Simulation summary

r²SCAN with HSE06's shift gives a-Se-Sb-As (45 at.% Sb and 5 at.% As, balance Se) (remark: a learned potential made the glass) a refractive index at 1550 nm of 3.731.
r²SCAN+rVV10 gives amorphous silicon aluminum oxide (Si0.79Al0.21O1.895) (remark: a learned potential made the glass) a density of 2.321 g/cm³, a Young's modulus of 70.9 GPa, a mean coordination of the cations of 4.00, a mean bond length of 1.648 Å and a formation energy of -2.99 eV/atom.
r²SCAN+rVV10 predicts that amorphous titanium lead oxide (Pb/(Ti+Pb) = 0.4) (remark: a learned potential made the glass) has a density of 5.954 g/cm³, a Young's modulus of 56.2 GPa, a mean coordination of the cations of 5.38, a mean bond length of 2.162 Å and a formation energy of -2.69 eV/atom.
r2SCAN meta-GGA gives a-LaON (42.3 at.% La, 46.2 at.% O and 11.5 at.% N) (remark: a learned potential made the glass) a static dielectric constant of 26.5.
r2SCAN meta-GGA gives a-Se-Sb (42 at.% Sb, balance Se) (remark: a learned potential made the glass) a static dielectric constant of 28.9.
r²SCAN+rVV10 predicts that amorphous tantalum titanium oxide (Ti/(Ta+Ti) = 0.38) (remark: a learned potential made the glass) has a density of 6.415 g/cm³, a Young's modulus of 93.4 GPa, a mean coordination of the cations of 5.52, a mean bond length of 1.935 Å and a formation energy of -3.11 eV/atom.
r²SCAN+rVV10 gives a-MgSiBAlON (15 at.% Mg, 12.8 at.% Si, 11.5 at.% B, 3.4 at.% Al, 45.8 at.% O and 11.5 at.% N) (remark: a learned potential made the glass) a mean bond length of 1.785 Å and a formation energy of -2.48 eV/atom.
r2SCAN meta-GGA gives a-S-Te-Ge-Si (30 at.% Te, 20 at.% Ge and 12 at.% Si, balance S) (remark: a learned potential made the glass) a static dielectric constant of 11.4.